Calculated properties

HSE06 predicts that Ge on Al's site next to Mg on Al's site in α-Al2O3 (R-3c) (charge +1, spin 1/2, about C1 symmetry, nucleus: O with 3 Al at 1.85 to 2.22 Å and 1 Mg at 2.01 Å, with the most spin) (remark: HSE06, which gave the structure, may spread the hole too far) has a site-projected net spin of p character (PAW sphere) of 0.564 electrons.
HSE06 gives a complex of an O-site vacancy and Ga at the Zr position (V_{O}–Ga_{Zr}) in m-ZrO2 (charge 0, spin 1/2, on the O site with 3 Zr at a mean 2.09 Å, about C1 symmetry, nucleus: O with 1 Ga at 2.01 Å and 2 Zr at 2.04 to 2.07 Å, 3.67 Å from the atom with the most spin) (remark: this charge is never the stable one) a site-projected net spin of p character (PAW sphere) of 0.016 electrons.
HSE06 gives Fe at the Hf position (Fe_{Hf}) in ordered Hf0.5Zr0.5O2 (Pc) (polar orthorhombic phase, Hf and Zr in alternate (001) planes, charge +1, spin 5/2, about C1 symmetry, nucleus: O with 1 Fe at 1.88 Å, 1 Hf at 2.11 Å and 1 Zr at 2.23 Å, 1.88 Å from the atom with the most spin) (remark: a lower, rearranged state exists) a site-projected net spin of p character (PAW sphere) of 0.039 electrons.
HSE06 gives a B-on-N antisite defect (B_{N}) in c-BN (charge 0, spin 1, about Cs symmetry, nucleus: N with 4 B at 1.54 to 1.58 Å, 2.57 Å from the atom with the most spin, mean of 2 alike) (remark: the ground state is unsure) a site-projected net spin of p character (PAW sphere) of 0.035 electrons.
HSE06 gives a complex of Sn at the Ga position and C at the O position (Sn_{Ga}–C_{O}) in monoclinic Ga2O3 (charge 0, spin 1/2, on the Ga site with 6 O at a mean 2.00 Å and the O site with 3 Ga at a mean 1.87 Å, about Cs symmetry, nucleus: O with 3 Ga at 1.86 to 1.95 Å, 2.99 Å from the atom with the most spin, mean of 2 alike) (remark: this charge is never the stable one) a site-projected net spin of p character (PAW sphere) of 0.010 electrons.
HSE06 gives a complex of Ga at the Al position and C at the N position (Ga_{Al}–C_{N}) in AlN (charge 0, spin 1/2, about C1 symmetry, nucleus: N with 4 Al at 1.89 to 1.91 Å, 3.02 Å from the atom with the most spin) a site-projected net spin of p character (PAW sphere) of 0.028 electrons.
HSE06 predicts that a complex of an O-site vacancy and Nb at the Hf position (V_{O}–Nb_{Hf}) in monoclinic HfO2 (P21/c) (charge +2, spin 1/2, on the O site with 3 Hf at a mean 2.08 Å, about C1 symmetry, nucleus: O with 3 Hf at 2.17 to 2.24 Å and 1 Nb at 2.18 Å, 2.18 Å from the atom with the most spin) has a site-projected net spin of p character (PAW sphere) of 0.007 electrons.
HSE06 predicts that Fe on Mg's site in MgO (Fm-3m) (charge -1, spin 3/2, about D2h symmetry, nucleus: O with 5 Mg at 2.01 to 2.09 Å and 1 Fe at 2.22 Å, 2.22 Å from the atom with the most spin, mean of 2 alike) has a site-projected net spin of p character (PAW sphere) of 0.016 electrons.
HSE06 predicts that a complex of N at the O position and F at the O position (N_{O}–F_{O}) in zircon-type ZrSiO4 (charge +1, spin 1/2, about Cs symmetry, nucleus: N with 1 Si at 1.74 Å and 2 Zr at 2.22 to 2.30 Å, part of the defect and with the most spin) has a site-projected net spin of p character (PAW sphere) of 0.543 electrons.
HSE06 predicts that a complex of P at the N position and Ca at the Ga position (P_{N}–Ca_{Ga}) in GaN (charge 0, spin 1/2, about C3v symmetry, nucleus: N with 4 Ga at 1.95 to 1.97 Å, 3.13 Å from the atom with the most spin, mean of 3 alike) has a site-projected net spin of p character (PAW sphere) of 0.043 electrons.
HSE06 predicts that F on O's site next to Zr on Si's site in α-quartz SiO2 (P3221) (charge 0, spin 1/2, about C1 symmetry, nucleus: O with 2 Si at 1.62 Å, 3.32 Å from the atom with the most spin) (remark: this charge is never the stable one) has a site-projected net spin of p character (PAW sphere) of 0.004 electrons.
HSE06 predicts that Os at the Ti position (Os_{Ti}) in tetragonal SrTiO3 (charge +2, spin 1, about C1 symmetry, nucleus: O with 1 Os at 1.93 Å, 1 Ti at 2.06 Å and 2 Sr at 2.74 to 2.77 Å, 1.93 Å from the atom with the most spin) (remark: some of the distortion may be the host's own) has a site-projected net spin of p character (PAW sphere) of 0.114 electrons.